Calculated properties

Calculations on the (100) surface of Y2RhSn in P21/m (5.8 Å film) with GGA-PBEsol yield a density of states N(E) averaged over approximately E_F ± 0.2 eV of 0.873 states/eV per atom.
With HSE, we obtain for hexagonal NiY2As2 in P63/mmc a theoretical electronic band gap of 0.0 eV.
With HISS, we obtain for a sheet of In3Ga3SeTe5 in Cm (1 layer) (remark: doubtful) an E_vac − E_VBM of 5.7 eV.
Calculations on Zn at the Au position in tetragonal Au2CoSc3 in P4/mmm (with 5.56% zinc) with GGA-PBEsol yield a unit-cell parameter a of 3.196 Å, a unit cell dimension c of 10.23 Å, a ⟨d⟩ from the doped site to its 14 NNs of 3.040 Å and a relative change in volume per atom of -0.373 %.
Calculations on Ga at the B position in tetragonal AlRh5Mg2B2 in P4/mbm (substituted fraction x = 1/8) with GGA-PBEsol yield a ΔE_sub of 1.5 eV.
Calculations on hexagonal Co6ScGe4Si2 in P6/mmm with HSE yield a density of states N(E) averaged over approximately E_F ± 0.4 eV of 0.254 states/eV per atom.
Calculations on the (100) orthorhombic Sn2HfGeO8 surface in Cmmm (9.9 Å thick layer) with HISS+SOC (remark: doubtful: it includes the strain energy of another functional's geometry) yield a surface energy of 1.3 J/m^2.
With GGA-PBEsol, we obtain for GaAlB2P4 in Cm a volume of 15 A^3/atom.
Calculations on the (001) surface of TlI3 in Pnma (19.1 Å film) with HSE yield a mean nearest-neighbour distance of 3.055 Å, a film thickness (nucleus to nucleus) of 19.66 Å and a closest atom–atom distance of 2.788 Å.
Calculations on the (100) tetragonal VTlCs2Se4 surface in I-42m (4.2 Å thick layer) with HSE yield an E_vac − E_VBM of 5.5 eV.
Calculations on the (110) surface of GdHg in Pm-3m (13.1 Å film) with HSE yield a theoretical electronic band gap of 0.0 eV.
Calculations on the (11-20) trigonal InB2P2As surface in P3m1 (5.2 Å thick layer) with HISS yield a theoretical electronic band gap of 0.7 eV.
With AM05, we obtain for a (010) film of InSn5 (about 14 Å thick ({110} on the underlying tetragonal axes), with Ge for the outermost Sn) a theoretical electronic band gap of 0.0 eV.
Calculations on ZrAg4 in I4/m with r²SCAN yield a ΔE_f of 0.0 eV atom⁻¹.
Calculations on a two-dimensional (2D) nanosheet of rhombohedral SnGeO3 in R-3 (number of layers: 2) with r²SCAN+rVV10 yield a mean nearest-neighbour distance of 1.935 Å, a thickness between the outermost atoms of 11.38 Å and a mean interlayer d-spacing of 6.975 Å.
With r²SCAN50, we obtain for Zr at the vanadium position (site 2 of 2) in monoclinic V2Ta2SrO11 in Cm (substituted fraction x = 1/4) a theoretical largest energy gap near the Fermi level of 6.844 eV, a theoretical highest occupied to lowest unoccupied eigenvalue gap of 6.844 eV, a total spin magnetic moment of the cell of 1 μB and a largest atomic spin magnetic moment of 0.871 μB.
With r²SCAN, we obtain for orthorhombic IrLa3O7 in Cmcm a theoretical electronic band gap of 0.0 eV.
With HSE, we obtain for triclinic In4Cu4Te3SeS4 in P1 a theoretical electronic band gap of 0.2 eV.
With GGA-PBEsol, we obtain for the (101) tetragonal In2Ba3O4S2 surface in I4/mmm (4.2 Å thick layer) a surface energy of 0.7 J/m^2.
Calculations on the (110) tetragonal MgCa2Ba surface in P4/mmm (5.5 Å thick layer) with r²SCAN+SOC yield a density of states N(E) averaged over approximately E_F ± 0.2 eV of 1.335 states/eV per atom.
Calculations on tetragonal Al2NiIr2MnZr2 in P-4m2 with GGA-PBEsol yield a density of states N(E) averaged over approximately E_F ± 0.4 eV of 0.580 states/eV per atom.
With HISS, we obtain for a neutral Se monovacancy in a sheet of Ga2TeSe (32-atom supercell) (remark: doubtful) an E_vac − E_VBM of 5.8 eV.
Calculations on tetragonal AlPdPt6 in P4/mmm with r²SCAN yield a unit-cell parameter a of 3.909 Å and a unit cell dimension c of 7.820 Å.
Calculations on the (11-20) trigonal Cu3Ca2 surface in P-3m1 (8.2 Å thick layer) with r²SCAN yield a mean nearest-neighbour distance of 2.561 Å, a film thickness (nucleus to nucleus) of 6.117 Å and a closest atom–atom distance of 2.386 Å.
Calculations on a sheet of ErSeI in Pmmn (2 layers) with rVV10 (remark: not the ground state) yield an E_vac − E_VBM of 6.2 eV.
With HSE06+D3(BJ), we obtain for a two-dimensional (2D) nanosheet of monoclinic ZrHfS2Te2 in Cm (1L) a CBM depth below vacuum of 4.8 eV.
With GGA-PBEsol, we obtain for a neutral S monovacancy (site 3 of 3) in monoclinic Zn3Cd3TeS3Se2 in Cm (36-atom supercell) (remark: doubtful: it relaxed to a cell whose proportions differ from the given one's by over 8%) a theoretical largest energy gap near the Fermi level of 1.144 eV and a theoretical highest occupied to lowest unoccupied eigenvalue gap of 1.144 eV.
Calculations on tetragonal Al2MgGeN4 in I-42m with optB86b-vdW yield a theoretical largest energy gap near the Fermi level of 3.433 eV and a theoretical highest occupied to lowest unoccupied eigenvalue gap of 3.433 eV.
With GGA-PBEsol, we obtain for HfTiBi in Pnma a frequency of the lowest Γ-point optical mode (negative values denote imaginary frequencies) of 39.32 cm⁻¹.
Calculations on the (001) α-PbCl2-type manganese difluoride surface (3.4 Å thick layer) with GGA-PBEsol (remark: not the ground state) yield an E_vac − E_VBM of 5.5 eV.
With r²SCAN+rVV10, we obtain for monoclinic ReCoSr2O6 in P21/c (remark: not the ground state) a largest atomic spin magnetic moment of 2.572 μB.
Calculations on a film with its surfaces parallel to the (101) planes of AlCu4Sc5 (approximately 13 Å thick, {510} in cubic notation, with palladium replacing the outermost copper) with GGA-PBEsol yield a net spin moment of 0.0 μ_B/atom.